## amorphous In-Ga-Zn oxide (In:Ga:Zn = 1:4:1), In atom (bonded to 5 O; to 6 O without the defect; 2.39 Å from the defect) at an O vacancy holding one H (charge +1; as H on metal; the missing O was bonded to 1 In, 2 Ga and 1 Zn; nearest metals Ga at 1.8 Å, Zn at 2.1 Å, Ga at 2.3 Å, In at 2.4 Å and Ga at 3.5 Å)
LAK on r²SCAN geometries results
remark: such values missed their lab check, which had only other elements; a learned potential made the glass
¹¹⁵In NQCC (C_Q): 98 MHz

## amorphous multicomponent oxide with In, Ga and Zn cations in a mole ratio of 1:3:6, In atom (bonded to 5 O; 2.86 Å from the defect) at an O vacancy (charge +2; the missing O was bonded to 3 In and 1 Zn; nearest metals Zn at 2.4 Å, In at 2.4 Å, In at 2.5 Å, In at 2.7 Å and In at 2.9 Å)
r2SCAN results
remark: such values missed their lab check, which had only other elements; a learned potential made the glass; includes a lasting rearrangement of the glass
¹¹⁵In NQCC (C_Q): 91 MHz
quadrupole asymmetry parameter η: 0.28

## amorphous In-Zn oxide (In:Zn = 1:5), In atom (bonded to 5 O; 3.90 Å from the defect) at an O vacancy holding one H (charge +1; as H on metal; the missing O was bonded to 1 In and 3 Zn; nearest metals Zn at 2.0 Å, Zn at 2.2 Å, In at 2.6 Å, Zn at 2.7 Å and Zn at 3.2 Å)
HSE06 on r²SCAN geometries results
remark: such values missed their lab check, which had only other elements; a learned potential made the glass
¹¹⁵In NQCC (C_Q): -163 MHz

## amorphous In-Ga-Zn oxide (In:Ga:Zn = 2:1:3), In atom (bonded to 6 O; 3.69 Å from the defect) at an O vacancy holding two H (charge 0; as two H on metals; the missing O was bonded to 3 In and 1 Zn; nearest metals In at 2.0 Å, In at 2.1 Å, Zn at 2.5 Å, In at 2.6 Å and Zn at 3.2 Å)
HSE06 on r²SCAN geometries results
remark: such values missed their lab check, which had only other elements; a learned potential made the glass; the sign means little, as η is near 1
¹¹⁵In NQCC (C_Q): -193 MHz